First-principles data

1. TaAs (I4$_1$md, No. 109), isolated 0.59 nm thick (001) slab, asymmetric slab of 4 atomic layers, Ta-terminated top surface: r2SCAN (remark: magnetic here, unlike the bulk, perhaps spuriously) largest atomic magnetic moment 0.32 μB, lowest atomic magnetic moment (negative if opposed to the largest) -0.04 μB, net sum of the atomic magnetic moments (per 4-atom cell) 0.27 μB
2. monoclinic HfO$_2$ (P2$_1$/c, No. 14), rhenium atom occupying a hafnium lattice site (Re$_{\mathrm{Hf}}$), spin magnetic moments of 2 and 3 μB in charge states +1 and 0, respectively: DD-r2SCAN (remark: a lower electronic state was found; such values missed their lab check) relaxation energy (charge +1, from the geometry of charge 0) 1.49 eV, Huang Rhys factor (charge +1, from the geometry of charge 0) 40, effective phonon energy (charge +1, along the +1/0 configuration coordinate) 33 meV, relaxation energy (charge 0, from the geometry of charge +1) 1.72 eV, Huang Rhys factor (charge 0, from the geometry of charge +1) 62, effective phonon energy (charge 0, along the +1/0 configuration coordinate) 25 meV
3. atomic N adlayer on Si-terminated NbSi$_2$(10$\bar{1}$2), surface cell area 1.53 nm²: RPBE//rev-vdW-DF2 (remark: not checked against measurements; the surface itself rearranges; at best metastable in rev-vdW-DF2; may be far too high, as forms that rebuild the surface were set aside) mean formation energy per adsorbate (14.3 per nm², against N2(g)) -0.18 eV, mean formation energy per adsorbate (15.0 per nm², against N2(g)) -0.12 eV
4. Si(111), with one H on each top Si atom, etch step (*Si)3SiCl + Cl2(g) → (*Si)2SiCl2 + *SiCl (Cl2 breaking the Si-Si back bond), 1.15 nm² cell: r2SCAN+rVV10 (remark: this method missed its lab check on barriers; a lower path may exist) activation barrier (from the adsorbed state) 1.01 eV, transition-state energy (relative to the separated reactants) 0.78 eV, overall barrier (largest rise from any state to a later one) 1.01 eV
5. CoH(tmeda)Cl adsorbed on Co(0001), tmeda: tetramethylethylenediamine: rev-vdW-DF2 (remark: some starts fell apart, so it may be short-lived) net Bader charge on the adsorbate -0.22 e, work function change on adsorption (one adsorbate per 1.33 nm²) -1.65 eV, highest harmonic wavenumber of the adsorbate 3042 cm-1
6. iodine loss from adsorbed SiCl$_2$I$_2$ (SiCl$_2$I$_2$* → SiCl$_2$I* + I*) on the Si/Ti-terminated C54-TiSi$_2$(131) slab with bulk axes a < b < c: r2SCAN+rVV10//rev-vdW-DF2 (remark: not checked against measurements; an adsorbate has partly split) reaction energy (each species adsorbed separately) -1.37 eV
7. monoclinic HfO2(010) between W(110) electrodes with 5.6 more O per nm², W atom (bonded to 1 O at 2.17 Å and 10 W at 2.68 to 3.21 Å; bonded to the added O; 4.4 Å into the electrode from the electrode's outer plane) at interstitial O (3.5 Å into the electrode from the electrode's outer plane) in a stack: LAK ΔSCF on r2SCAN geometries (remark: atoms' shifts narrowly missed their lab check; one small model of the interface) core-level W 4f binding-energy shift (relative to the same atom without the defect) 0.30 eV
8. a-In-Ga-O (cation ratio In:Ga = 1:5), Ga atom (neighbours O at 1.82, 1.88, 1.88 and 1.88 Å; nearest metal Ga at 3.02 Å; 4.72 Å from the defect) at an O vacancy holding one H (charge 0; as H on metal; the missing O was bonded to 1 In and 2 Ga; nearest metals Ga at 1.9 Å, In at 2.1 Å, Ga at 2.1 Å, Ga at 3.1 Å and Ga at 3.6 Å): HSE06 on r2SCAN geometries (remark: not checked against measurements; a learned potential made the glass; this method's Ga and In couplings were 30 to 70% too small in two measured radicals; the isotropic part lacks core polarization; this form is never the stable one in HSE06) isotropic ⁶⁹Ga hyperfine coupling 110 MHz, principal ⁶⁹Ga hyperfine value (smallest in size) 105 MHz, principal ⁶⁹Ga hyperfine value (middle in size) 105 MHz, principal ⁶⁹Ga hyperfine value (largest in size) 119 MHz
9. reaction Ti(N(CH3)2)* + H* → Ti* + HN(CH3)2* on Al-terminated Al3Ti(110): harmonic transition-state theory on rev-vdW-DF2 (remark: this method missed its lab check on barriers) log10 of the backward rate constant in s⁻¹ (300 °C, per site at unit coverages) 6.3
10. gaseous SiClBrI2, name: bromochlorodiiodosilane: binary-encounter-Bethe (BEB) theory on Hartree-Fock orbitals with an ωB97M-V threshold (remark: not checked against measurements) electron-impact ionization rate coefficient (Maxwellian electrons, kT = 2 eV) 6.4e-16 m³/s, electron-impact ionization rate coefficient (Maxwellian electrons, kT = 3 eV) 5.2e-15 m³/s, electron-impact ionization rate coefficient (Maxwellian electrons, kT = 5 eV) 3.2e-14 m³/s, electron-impact ionization rate coefficient (Maxwellian electrons, kT = 10 eV) 1.6e-13 m³/s
11. C + Kr system (two neutral atoms in free space), lowest-lying state found, central collision (b = 0), energy in the centre-of-mass frame: scalar-relativistic LDA (remark: not checked against measurements) distance of closest approach (at 1 eV) 1.679 Å, distance of closest approach (at 3 eV) 1.515 Å, distance of closest approach (at 10 eV) 1.290 Å, distance of closest approach (at 30 eV) 1.071 Å, distance of closest approach (at 100 eV) 0.824 Å, distance of closest approach (at 300 eV) 0.590 Å
12. scandium-doped HfO$_2$, monoclinic P21/c polymorph, 12.5% cation-site substitution, 3.12% of O sites vacant as compensation, in-plane lattice fixed to the polar phase's (111) plane at +2% biaxial strain, most stable orientation of this phase, one Hf$_{28}$Sc$_4$O$_{62}$ special quasirandom structure: r2SCAN+rVV10 effective coordination number of Sc 6.1, mean bond length of Sc 2.120 Å, effective coordination number of Hf 6.5, mean bond length of Hf 2.117 Å, effective coordination number of O 3.4, mean bond length of O 2.116 Å